First-principles data

compound & space group & case & method & calculated band gap [eV] \\
\hline
tetragonal HfZr$_{2}$NbN$_{4}$(110) & P4/mmm, No. 123 & film 6.7 angstroms in thickness & HSE03 & 0.0 \\
trigonal TiNb$_{2}$Ru$_{3}$ & P$\bar{3}$m1, No. 164 & - & DFT-PBEsol & 0.0 \\
tetragonal Cu$_{7}$GaSi$_{2}$(100) & I4/mmm, No. 139 & film 4.0 angstroms in thickness & DFT-PBEsol & 0.0 \\
BaPdZnAl & R3m & (11-20) surface, 8.7 Å film & DFT (LDA) & 0.0 \\